Calculated properties

| crystal | space group | functional | volume [Å^3/atom] |
|---|---|---|---|
| Ni2HfO4 (nickel hafnium oxide) | Fd-3m | r²SCAN+U | 11.2 |
| NaMoO3 (sodium molybdenum oxide) | P-1 | r²SCAN+U | 11.4 |
| Cs3FeO5 (cesium iron oxide) | I4/mcm | r²SCAN+U | 22.1 |
| ZnBe2N2 (zinc beryllium nitride) | I4/mmm | HSE06 hybrid DFT | 10.1 |